{"formula": "adsorbate-free β-Si3N4(10-10)", "case": "surface Si atom (bonded to 3 N, and to Cl of the adsorbate; 0.2 Å above the adsorbate-free surface's top heavy atom) beside intact adsorbed SiCl4, adsorbate coverage of 0.76 per nm²", "xc": "HSE06 ΔSCF on r2SCAN+rVV10 geometries", "remark": "its lab check passed, but had no case like this; at best metastable, as a reacted form is lower", "Si 2p3/2 BE (vs. E_vac of the adsorbate-free surface, one-point calibration to experiment) [eV]": 108.42, "ΔBE(Si 2p3/2) vs. the substrate peak [eV]": 0.98}
{"formula": "OH-terminated amorphous SiO2 (4.1 OH nm⁻²)", "case": "Si atom (in CH5OSi; bonded to H, O and C, and to O of the surface) of the adsorbed product of the step O-SiHMe(OEt)* + H2O → O-SiHMe(OH)* + EtOH (earlier: SiHMe(OEt)2 binds at O-H and loses OEt as EtOH), adsorbate coverage of 0.69 per nm²", "xc": "r2SCAN ΔSCF on r2SCAN+rVV10 geometries", "remark": "its lab check passed, but had no case like this; one small patch, and a learned potential made the glass; the surface is metastable, as it has a lower form; the product may have lower forms", "Si 2p3/2 BE (vs. E_vac of the adsorbate-free surface, one-point calibration to experiment) [eV]": 107.69, "ΔBE(Si 2p3/2) vs. the substrate peak [eV]": -1.17, "Si 2p3/2 CLS in the initial-state approximation, relative to the substrate peak [eV]": -1.28, "final-state component of the Si 2p3/2 CLS (referenced to the substrate line) [eV]": 0.11}
{"formula": "bare AlN(10-10) surface", "case": "Si atom (bonded to 3 Cl and Si; one of 2 alike) of intact adsorbed Si2Cl6, adsorbate coverage of 1.08 per nm²", "xc": "PBEsol ΔSCF on r2SCAN+rVV10 geometries", "remark": "its lab check passed, but had no case like this; at best metastable, as a reacted form is lower; less sure, as electrons probably drifted into a level that the hole pulls down", "Si 2p3/2 BE (vs. E_vac of the adsorbate-free surface, one-point calibration to experiment) [eV]": 108.51}
{"formula": "hydrogen-passivated Si0.5Ge0.5(100)-2×1 surface (one H on each dimer atom)", "case": "surface Si atom (bonded to H, Si and Ge, and to O of the adsorbate; level with the adsorbate-free surface's top heavy atom) beside reacted tBuOH (split into C4H9O (on Si) and H (on Ge)), adsorbate coverage of 0.82 per nm²", "xc": "HSE06 ΔSCF on r2SCAN+rVV10 geometries", "remark": "one random arrangement of the alloy; other products may be lower", "Si 2p3/2 BE (vs. E_vac of the adsorbate-free surface, one-point calibration to experiment) [eV]": 104.91, "ΔBE(Si 2p3/2) vs. the substrate peak [eV]": 0.90}